Calculations on the reaction Zn* + 2 F* + 2 SiBr4(g) → ZnBr2(g) + 2 SiFBr3(g) at the added Zn atom (originally bonded to 5 F) on ZnF₂(110) with an extra ZnF₂ formula unit (1.65 nm² supercell) with rev-vdW-DF2//r2SCAN+rVV10 (remark: r2SCAN+rVV10 missed its lab check on which materials etch) yield an overall reaction energy per atom removed of -0.71 eV.

Calculations on the etch reaction ScF3(s) + CH3SH(g) → ScF2(SCH3)(g) + HF(g) of bulk solid ScF₃ [Pm-3m] with r2SCAN+rVV10 yield an overall reaction energy per atom removed of 4.68 eV.

With rev-vdW-DF2//r2SCAN+rVV10, we obtain for the reaction Mn* + 2 Cl* + CH3CN(g) → Mn vacancy + MnCl2(CH3CN)(g) at a top Mn atom (originally bonded to 5 Cl) on (101̄4) MnCl₂ surface (1.58 nm² supercell) (remark: not checked against measurements) an overall reaction energy per atom removed of 1.51 eV.

Calculations on the reaction Hf* + 4 F* + 2 SiH4(g) → HfH2F2(g) + 2 SiH3F(g) at the added Hf atom (originally bonded to 6 F) on HfF₄(100) with an extra HfF₄ formula unit (1.52 nm² supercell) with r2SCAN+rVV10 (remark: this method missed its lab check on which materials etch) yield an overall reaction energy per atom removed of 4.31 eV.

Calculations on the etch reaction PdCl2(s) + 2 PMe3(g) → PdCl2(PMe3)2(g) of bulk solid PdCl₂ [Pnnm] with r2SCAN+rVV10 yield an overall reaction energy per atom removed of -2.23 eV.

With RPBE//r2SCAN+rVV10, we obtain for the etch reaction CaF2(s) + 2 CO(g) → CaF2(CO)2(g) of bulk solid CaF₂ [Fm-3m] (remark: only r2SCAN+rVV10 has a lab check's verdict) an overall reaction energy per atom removed of 2.71 eV.

With ωB97M-V//r2SCAN+rVV10, we obtain for the etch reaction BaF2(s) + 2 C2H6(g) → Ba(C2H5)2(g) + 2 HF(g) of bulk solid BaF₂ [Fm-3m] (remark: only r2SCAN+rVV10 has a lab check's verdict) an overall reaction energy per atom removed of 9.99 eV.

With HSE06-D3(BJ)//r2SCAN+rVV10, we obtain for the reaction Sn* + 4 F* + CH3COOH(g) → Sn vacancy + SnF3(CH3COO)(g) + HF(g) at a top Sn atom (originally bonded to 6 F) on (001) SnF₄ surface (1.65 nm² supercell) (remark: r2SCAN+rVV10 missed its lab check on which materials etch) an overall reaction energy per atom removed of 3.74 eV.

Calculations on the etch reaction MgF2(s) + 2 PEt3(g) → MgF2(PEt3)2(g) of bulk solid MgF₂ [P42/mnm] with rev-vdW-DF2//r2SCAN+rVV10 (remark: only r2SCAN+rVV10 has a lab check's verdict) yield an overall reaction energy per atom removed of 1.87 eV.

Calculations on the reaction Ga* + 3 F* + 2 Hdmae(g) → Ga vacancy + GaF(dmae)2(g) + 2 HF(g) (dmae = 2-dimethylaminoethoxide) at a top Ga atom (originally bonded to 5 F) on GaF₃(011̄2) (5-fold-coordinated site) (2.01 nm² supercell) with ωB97M-V//r2SCAN+rVV10 (remark: r2SCAN+rVV10 missed its lab check on which materials etch) yield an overall reaction energy per atom removed of 3.13 eV.

Calculations on the reaction Cr* + 3 F* + CH4(g) → Cr vacancy + CrF2(CH3)(g) + HF(g) at a top Cr atom (originally bonded to 5 F) on CrF3(01-12) at its fivefold site (1.27 nm² cell) with HSE06-D3(BJ)//r2SCAN+rVV10 (remark: r2SCAN+rVV10 missed its lab check on which materials etch; includes a rearrangement of the surface) yield an overall reaction energy per atom removed of 7.25 eV.

With ωB97M-V//r2SCAN+rVV10, we obtain for the etch reaction CuCl(s) + Hhfac(g) → Cu(hfac)(g) + HCl(g) of bulk CuCl [F-43m] (remark: only r2SCAN+rVV10 has a lab check's verdict) an overall reaction energy per atom removed of 2.39 eV.

With r2SCAN+rVV10, we obtain for the reaction Al* + 3 HCl(g) + PEt3(g) → Al vacancy holding 3 H + AlCl3(PEt3)(g) at a top Al atom (originally bonded to 3 O) on bare (0001) surface of α-Al₂O₃ (1.37 nm² supercell) (remark: not checked against measurements) an overall reaction energy per atom removed of -3.17 eV.

With ωB97M-V//r2SCAN+rVV10, we obtain for the reaction Pb* + 2 F* + HCOOH(g) → Pb vacancy + PbF(HCOO)(g) + HF(g) at a top Pb atom (originally bonded to 7 F) on β-PbF2(111) (1.35 nm² cell) (remark: r2SCAN+rVV10 missed its lab check on which materials etch; may include a rearrangement of the surface; the vacancy's form may be peculiar to r2SCAN+rVV10) an overall reaction energy per atom removed of 2.63 eV.

Calculations on the reaction Hf* + 4 F* + Hhfac(g) → Hf vacancy + HfF3(hfac)(g) + HF(g) at a top Hf atom (originally bonded to 6 F; already out on the surface, 6.3 Å from its lattice site) on fluorinated m-HfO₂(1̄11) with 18.3 F/nm² (1.31 nm² supercell with the surface rebuilt) with ωB97M-V//r2SCAN+rVV10 (remark: r2SCAN+rVV10 missed its lab check on which materials etch; the surface has many rebuilt forms, and lower ones may exist; the surface is metastable, as it has a lower form) yield an overall reaction energy per atom removed of 2.41 eV.

Calculations on the reaction Al* + 3 F* + CF3COOH(g) → AlF2(CF3COO)(g) + HF(g) at the added Al atom (originally bonded to 5 F) on α-AlF₃(011̄2) with one extra AlF₃ formula unit (1.92 nm² supercell) with r2SCAN+rVV10 (remark: this method missed its lab check on which materials etch) yield an overall reaction energy per atom removed of 3.28 eV.